TaPt2S2Se4 (P3m1); HSE06; calculated Eg: 0.00 eV
beta-Si3N4; r²SCAN; lowest zone-center optical phonon frequency (negative if imaginary): 185.0 1/cm